Compound & Case & Functional & Remark & Result \\
\hline
bond cleavage in CH3CH2OH* to yield CH3CHOH* and H* on Mo(110) with an acetylacetonate adlayer of 2.3 ligands nm⁻² & 1.75 nm² cell, acac: acetylacetonate & r2SCAN+rVV10//rev-vdW-DF2 & the same calculation in rev-vdW-DF2 missed its lab check on clean surfaces' barriers; the layer has a lower arrangement that the search missed; any barrier to entering the layer is left out & energy of the transition state relative to the gas-phase reactant -0.08 eV \\
the reaction HCHO* → HCO* + H* on Rh(111) precovered with 1.9 (Cp) per nm² & 1.57 nm² cell & rev-vdW-DF2 & this method missed its lab check on clean surfaces' barriers; any barrier to entering the layer is left out & energy of the transition state relative to the gas-phase reactant -1.04 eV \\
reaction AlI3* → AlI2* + I* on Al-terminated θ-CuAl2(001) precovered with 2.2 Me-amd per nm² & 1.83 nm² cell, Me-amd: N,N'-dimethylacetamidinate & r2SCAN+rVV10//rev-vdW-DF2 & the same calculation in rev-vdW-DF2 missed its lab check on clean surfaces' barriers; the layer has a lower arrangement that the search missed; the layer rearranges into a higher form than its reference, and a lower one may exist & energy of the transition state relative to the gas-phase reactant -2.21 eV \\
Si2H6 decomposition (Si2H6* → 2 SiH3*) on Si-terminated TaSi2(10-12) predosed with 7.9 CH3O per nm² & 1.53 nm² of surface per periodic cell & r2SCAN+rVV10//rev-vdW-DF2 & the same calculation in rev-vdW-DF2 missed its lab check on clean surfaces' barriers; the layer has a lower arrangement that the search missed; the surface itself rearranges; counts from the reactant's rearranged layer; the top may be too high, as its layer is in a higher form than the reactant's; the search may have missed a lower arrangement of the layer; may include a further rebuilding of the surface; any barrier to entering the layer is left out & energy of the transition state relative to the gas-phase reactant 1.31 eV \\
bond cleavage in HCOOH* to yield COOH* and H* on Ru(0001) with an acetylacetonate adlayer of 2.5 ligands nm⁻² & 1.59 nm² cell, acac: acetylacetonate & rev-vdW-DF2 & this method missed its lab check on clean surfaces' barriers; any barrier to entering the layer is left out; the saddle is mainly another motion than the bond's breaking & energy of the transition state relative to the gas-phase reactant -0.45 eV \\
elementary step AlH(CH3)2* → Al(CH3)2* + H* on the Cp-precovered (3.1 per nm²) Al-terminated RuAl(100) surface & 1.61 nm² of surface per periodic cell & RPBE//rev-vdW-DF2 & any barrier to entering the layer is left out & energy of the transition state relative to the gas-phase reactant 1.01 eV \\
reaction AlI3* → AlI2* + I* on Al-terminated γ-TiAl(110) precovered with 3.7 CH3CH(CH3)O per nm² & 1.37 nm² of surface per periodic cell & optB88-vdW//rev-vdW-DF2 & the same calculation in rev-vdW-DF2 missed its lab check on clean surfaces' barriers; the saddle has no imaginary mode on a rigid slab; the layer rearranges into a higher form than its reference, and a lower one may exist; the search may have missed a lower arrangement of the layer; the barrier may be too low, as DFT didn't follow the whole path; any barrier to entering the layer is left out; an earlier saddle may be higher & energy of the transition state relative to the gas-phase reactant -0.63 eV \\
Ir(acac)3* → Ir(CH3C(O)CC(CH3)O)(acac)2* + H* on Al-modified Ir(211) (Al coverage 4.4 nm⁻²) & 1.82 nm² cell, acac: acetylacetonate & RPBE//rev-vdW-DF2 & - & energy of the transition state relative to the gas-phase reactant 1.00 eV \\
splitting of surface-bound Si3H8 into surface-bound SiH3SiHSiH3 and one hydrogen adatom on the Si termination of C54-TiSi2(111) precovered with N(CH3)2 at an areal density of 3.7 nm⁻² & 1.36 nm² of surface per periodic cell & optB88-vdW//rev-vdW-DF2 & the same calculation in rev-vdW-DF2 missed its lab check on clean surfaces' barriers; the layer rearranges into a higher form than its reference, and a lower one may exist; any barrier to entering the layer is left out & energy of the transition state relative to the gas-phase reactant 0.07 eV \\
the reaction SiI3N(CH3)2* → N(CH3)2* + SiI3* on Si-terminated HfSi(210) (axes b < c < a) & - & RPBE//rev-vdW-DF2 & it probably has a faster way to split; only an estimate, as no saddle converged & energy of the transition state relative to the gas-phase reactant -0.26 eV \\
reaction Sc(N(CH3)2)3* → Sc(N(CH3)2)2* + N(CH3)2* on Al/Sc-terminated Al3Sc(111) precovered with 3.4 N(CH3)2 per nm² & 2.03 nm² of surface per periodic cell & optB88-vdW//rev-vdW-DF2 & the same calculation in rev-vdW-DF2 missed its lab check on clean surfaces' barriers; the layer rearranges into a higher form than its reference, and a lower one may exist & energy of the transition state relative to the gas-phase reactant -0.40 eV; energy of the transition state less that on the clean surface, both relative to the gas 1.71 eV \\
reaction Co(iPr-amd)2* → Co(iPr-amd)* + iPr-amd* on Si-terminated CoSi2(111) precovered with 5.4 Cl per nm² & 1.49 nm² cell, iPr-amd: N,N'-diisopropylacetamidinate & RPBE//rev-vdW-DF2 & a lower path may have been missed; may be bound too weakly, as this method favours another spin & energy of the transition state relative to the gas-phase reactant 3.05 eV \\
reaction MoH2Cp2* → MoH2(cyclo[CCHCHCHCH])(Cp)* + H* on Si-terminated tetragonal MoSi2(112) precovered with 7.3 H per nm² & 1.65 nm² of surface per periodic cell & optB88-vdW//rev-vdW-DF2 & the same calculation in rev-vdW-DF2 missed its lab check on clean surfaces' barriers & energy of the transition state relative to the gas-phase reactant -0.17 eV \\
the reaction Si3H8* → SiH3SiHSiH3* + H* on Si-terminated NbSi2(10-12) precovered with 16.3 F per nm² & 1.53 nm² cell & r2SCAN+rVV10//rev-vdW-DF2 & the same calculation in rev-vdW-DF2 missed its lab check on clean surfaces' barriers; the layer has a lower arrangement that the search missed; the surface itself rearranges; counts from the reactant's rearranged layer; may include a further rebuilding of the surface & energy of the transition state relative to the gas-phase reactant 0.64 eV \\
dissociation of adsorbed SiH2I2 into adsorbed SiH2I and I on the Si/Ti-terminated Ti5Si3(0001) surface & - & r2SCAN+rVV10//rev-vdW-DF2 & the same calculation in rev-vdW-DF2 missed its lab check; run without spin, with rev-vdW-DF2's change with spin added; the program warned about an electronic state; it probably has a faster way to split & energy of the transition state relative to the gas-phase reactant -2.89 eV \\
the reaction AlCl3* → AlCl2* + Cl* on Al-terminated Al3Ti(110) precovered with 15.0 F per nm² & 1.4 nm² cell & optB88-vdW//rev-vdW-DF2 & the same calculation in rev-vdW-DF2 missed its lab check on clean surfaces' barriers; the saddle has no imaginary mode on a rigid slab; the surface itself rearranges; counts from the reactant's rearranged layer; may include a further rebuilding of the surface; any barrier to entering the layer is left out & energy of the transition state relative to the gas-phase reactant -0.74 eV \\
surface reaction SiHCl3* → SiHCl2* + Cl* over PtSi(011), Si-terminated, axes b < a < c, with a preadsorbed F density of 5.1 per nm² & 1.58 nm² of surface per periodic cell & RPBE//rev-vdW-DF2 & - & energy of the transition state relative to the gas-phase reactant 2.85 eV \\
Si2H6* → SiH3SiH2* + H* on Ru/Si-terminated RuSi(110) (CsCl-type) with 7.2 Cl per nm² already adsorbed & 0.97 nm² of surface per periodic cell & r2SCAN+rVV10//rev-vdW-DF2 & the same calculation in rev-vdW-DF2 missed its lab check on clean surfaces' barriers; the surface itself rearranges; the layer rearranges into a higher form than its reference, and a lower one may exist; any barrier to entering the layer is left out & energy of the transition state relative to the gas-phase reactant -1.01 eV \\
reaction Ni(acac)2* → Ni(CH3C(O)CHC(CH2)O)(acac)* + H* on Ni/Si-terminated NiSi(111) precovered with 2.6 N(CH3)2 per nm² & 1.54 nm² cell, acac: acetylacetonate & r2SCAN+rVV10//rev-vdW-DF2 & the same calculation in rev-vdW-DF2 missed its lab check on clean surfaces' barriers; a lower path, on which other bonds change too, may exist; only an estimate, as no saddle converged & energy of the transition state relative to the gas-phase reactant 0.02 eV \\